short-circuited Pt/BaTiO3/Pt heterostructure (tetragonal P4mm film, all layers (001)-oriented), 21 cation planes thick, ending in TiO2, fcc Pt strained to fit the film, abrupt single-domain model, planes counted from the interface that the polarization points away from by r2SCAN+rVV10 (remark: not checked against measurements) → electronic density of states D(E_F) in cation layer 13 0.016 per eV per cation, electronic density of states D(E_F) in cation layer 14 0.00044 per eV per cation, electronic density of states D(E_F) in cation layer 15 0.053 per eV per cation, electronic density of states D(E_F) in cation layer 16 0.0013 per eV per cation, electronic density of states D(E_F) in cation layer 17 0.15 per eV per cation, electronic density of states D(E_F) in cation layer 18 0.0027 per eV per cation